Simulation summary

At the r2SCAN+rVV10 level, the (0 0 1) Be1 K1 P1 surface [P4/nmm, tetragonal] shows an E_surf of 0.16 J/m^2.
At the r2SCAN+rVV10 level, the (0 0 1) Be1 In2 S4 surface [P2₁/m, monoclinic] shows an E_surf of 0.16 J/m^2.
According to r²SCAN, the (112̄0) Pd1 Ra1 Zn1 surface [P6̄m2, hexagonal] has an E_surf of 0.63 J/m^2.
According to r2SCAN+rVV10, the (1 1 0) B2 TiRu surface has an E_surf of 3.12 J/m^2.